[DFT-HSE06] Ga₃ZnCa [I4mm] (remark: doubtful: it includes the strain energy of another functional's geometry): ΔEf = -0.38 eV per atom
[WC] Ni₄Sr₄Sb₃AsN₂ [P1] (remark: doubtful: it includes the strain energy of another functional's geometry): ΔEf = -0.67 eV per atom
[TM] WTa₃N₄ [C2] (remark: doubtful: it includes the strain energy of another functional's geometry): ΔEf = -0.96 eV per atom
[DFT-HSE06] Ga₃YLa₂N₆ [C2]: ΔEf = -1.02 eV per atom
[PET-OMat-S (machine-learned potential)] Ag₃Br₃Cl₂ [Cm]: ΔEf = -0.49 eV per atom
[DFT-r2SCAN] AgPt₂Se₃ [P3̄m1]: ΔEf = -0.38 eV per atom
[DFT-PBEsol] ZrMn6AlIn5 [P-6m2]: ΔEf = 0.05 eV per atom
[DFT-PBEsol] Mg₂SeTe [P3m1]: ΔEf = -1.00 eV per atom
[DFT-r2SCAN] Pd₂MnO₆ [P3̄1m] (remark: doubtful: it includes the strain energy of another functional's geometry): ΔEf = -0.94 eV per atom
[OFR2] Al₆Pt₂CaSr [Amm2]: ΔEf = -0.70 eV per atom
[DFT-r2SCAN] ZnTiO3 [P-1]: ΔEf = -2.53 eV per atom [experimental value: ZnTiO3 (R-3): formation enthalpy -309.1 kcal/mol (298 K)]
[r2SCAN+SOC] InCdRbCl₆ [P312] (remark: doubtful: it includes the strain energy of another functional's geometry): ΔEf = -1.61 eV per atom
[r2SCAN+D3(BJ)] HfZrS₃Te [Cm]: ΔEf = -1.65 eV per atom
[HSE06+D3(BJ)] ReMoS₄ [Pm], 2D form, 1 layer (remark: doubtful: it includes the strain energy of another functional's geometry): ΔEf = -0.66 eV per atom
[DFT-PBEsol] Mo₃TaTi₂ [P4mm]: ΔEf = -0.11 eV per atom
[DFT-HSE06] GdSr₂O₄ [Pbam] (remark: doubtful: it includes the strain energy of another functional's geometry): ΔEf = -2.70 eV per atom
[DFT-PBEsol] NiCo [R3̄m]: ΔEf = 0.00 eV per atom
[DFT-PBEsol] UPb2 [Cmmm]: ΔEf = 0.26 eV per atom
[DFT-HSE06] K2HOCl [P21/m]: ΔEf = -1.64 eV per atom
[WC] NiVGe [Pnma] (remark: doubtful: it includes the strain energy of another functional's geometry): ΔEf = -0.38 eV per atom
[DFT-PBEsol] YRhZnCd3 [R3m]: ΔEf = -0.23 eV per atom
[DFT-PBEsol] GaTiZr₂C [Cmcm]: ΔEf = -0.70 eV per atom
[DFT-HSE06] Y₂SiS [I4₁/amd]: ΔEf = -1.60 eV per atom
[SevenNet-l3i5 (machine-learned potential)] BiGaTeO6 [P312]: ΔEf = -1.36 eV per atom
[rev-vdW-DF2] Sc2CuGe2 [C2/m] (remark: doubtful: it includes the strain energy of another functional's geometry): ΔEf = -0.67 eV per atom
[MACE-MPA-0 (machine-learned potential)] AgZrHf [I4mm]: ΔEf = -0.11 eV per atom
[DFT (LDA)] Sc6Sn2Si [P-62m] (remark: doubtful: it includes the strain energy of another functional's geometry): ΔEf = -0.64 eV per atom
[DFT-r2SCAN] ZnBaSe₂ [P4₂/m]: ΔEf = -1.51 eV per atom
[MACE-MPA-0 (machine-learned potential)] BiPbSbO₆ [P312]: ΔEf = -1.34 eV per atom
[TM] PtPdCs₄Te₄ [C2/m]: ΔEf = -0.84 eV per atom
[r2SCAN+SOC] Pd₃Te₂ [Cmcm] (remark: doubtful: it includes the strain energy of another functional's geometry): ΔEf = -0.33 eV per atom
[PET-MAD-S 1.6 (machine-learned potential)] Pd4BiAs3 [Imm2]: ΔEf = -0.30 eV per atom